Simulation summary

In experiments on CaSnO3 (perovskite type, Pnma), the density is 5.572 g/cm³ (X-ray cell volume).
Q: What does r2SCAN give for ilmenite-type CaSnO₃?
A: The crystal density is 5.14 g cm⁻³ and the atomization energy per atom is 5.26 eV per atom.

Task: estimate the r2SCAN+rVV10 result for cubic WSBr in F4̄3m.
Answer: crystal density 7.99 g cm⁻³, formation energy with respect to competing phases 22 meV atom⁻¹ and atomization energy per atom 5.03 eV per atom

Q: What does rev-vdW-DF2 give for Li3Pd2 in R-3m?
A: The crystal density is 5.68 g cm⁻³ and the DOS at the Fermi level is 0.224 per eV per atom.

Task: estimate the PBEsol result for tetragonal ScFeCo₄Ga₂ in I4₁/amd.
Answer: crystal density 8.28 g cm⁻³, formation energy with respect to competing phases 13 meV atom⁻¹ and DOS at the Fermi level 0.41 per eV per atom

Q: What does r2SCAN give for tetragonal Ba₄Pd₂Ge in I4̄2d?
A: The crystal density is 5.68 g cm⁻³, the formation energy with respect to competing phases is 64 meV atom⁻¹ and the atomization energy per atom is 3.44 eV per atom.

Task: estimate the LDA result for cubic Lu₂RhIr in Fm3̄m.
Answer: crystal density 15.23 g cm⁻³, formation energy with respect to competing phases -8 meV atom⁻¹ and DOS at the Fermi level 0.33 per eV per atom

Task: estimate the r2SCAN result for Ba4ZrAs4 in P21/c.
Answer: crystal density 4.71 g cm⁻³, formation energy with respect to competing phases -15 meV atom⁻¹ and atomization energy per atom 4.17 eV per atom

Q: What does r2SCAN give for melilite-type Na₂LiBe₂F₇?
A: The crystal density is 2.49 g cm⁻³, the formation energy with respect to competing phases is 4 meV atom⁻¹ and the atomization energy per atom is 4.77 eV per atom.

Task: estimate the r2SCAN+U result for rhombohedral WMoO₃ in R3c.
Answer: crystal density 9.08 g cm⁻³ and formation energy with respect to competing phases 169 meV atom⁻¹

Q: What does r2SCAN give for trigonal AlTi₄N₅ in P3m1?
A: The crystal density is 4.95 g cm⁻³, the formation energy with respect to competing phases is 29 meV atom⁻¹, the atomization energy per atom is 6.48 eV per atom and the DOS at the Fermi level is 0.33 per eV per atom.

Q: What does r2SCAN+rVV10 give for Mg3H2O2 in R-3m?
A: The crystal density is 2.61 g cm⁻³, the formation energy with respect to competing phases is 41 meV atom⁻¹ and the atomization energy per atom is 4.07 eV per atom.

Q: What does r2SCAN give for SrScGe in P4/nmm?
A: The crystal density is 4.13 g cm⁻³, the formation energy with respect to competing phases is 36 meV atom⁻¹, the atomization energy per atom is 3.95 eV per atom and the DOS at the Fermi level is 0.12 per eV per atom.